Computed values

According to ωB97X-D3(BJ), gaseous GaH(NH2)⁺ (singlet, cation of: amidohydridogallium) has a zero-point energy of 0.867 eV, a smallest harmonic wavenumber of 305 cm^-1 and a maximum harmonic vibrational wavenumber of 3677 cm^-1.